Calculated properties

| Crystal | Symmetry | Case | Functional | Remark | Result | observed |
|---|---|---|---|---|---|---|
| scandium copper aluminum oxide (ScCu3Al2O6) | #12 | - | GGA-PBE | doubtful | harmonic mean of the directional hole effective masses 4.045 m0 | - |
| zirconium nickel silicide (ZrNiSi2) | #31 | (001) in-plane biaxial strain of -1.6% | GGA-PBE | - | volume per atom 14.2 A^3/atom | - |
| Mn2PCl | #166 | - | PBE+U | - | harmonic mean of the directional hole effective masses 0.817 m0; maximum site-projected spin moment 4.340 μ_B | - |
| calcite-type GaBO3 | R-3c | - | HSE06@PBE | - | calculated energy gap 6.04 eV | - |
| yttrium scandium indium nitride (YSc2InN4) | #119 | ε = -3% along [001], all other strain components zero | GGA-PBEsol | - | mean nearest-neighbor separation 2.197 Å; d_min(In–first shell) 2.315 Å; maximum first-shell In–neighbour separation r_max 2.331 Å | - |
| YAlN2 | P3m1 | - | optB88-vdW | - | me* 0.30 m0 | - |
| zinc-blende InSb | F-43m | - | PBE0 | doubtful: the run may have ended in a false, metastable or unconverged electronic or spin state | calculated energy gap 0.00 eV | band gap 0.17 eV (ZnS type, 298 K) |
| titanium zirconium oxide (TiZr3O8) | #139 | 2 GPa | rigid-ion Morse (force field) | - | volume per atom 10.7 A^3/atom | - |
| Sr2NF | #166 | - | SevenNet-0 (machine-learned potential) | - | second-order elastic constant C44 21.29 GPa; ν (Hill average) 0.296; polycrystalline longitudinal sound velocity 4.512 km/s; speed of sound (shear waves, polycrystal) 2.429 km/s; elastic Debye temperature θD 300.6 K | - |
| intermetallic RhCuAl4 | #97 | +2% [110] uniaxial strain | AM05 | - | volume per atom 14.9 A^3/atom | - |
| yttrium scandium indium nitride (Y2ScInN4) | #8 | - | PET-OMAD-S (machine-learned potential) | - | volume per atom 13.1 A^3/atom | - |
| gallium aluminum nitride (GaAl3N4) | #215 | (001) in-plane biaxial strain of +1.6% | r²SCAN | - | harmonic mean of the directional hole effective masses 0.623 m0 | - |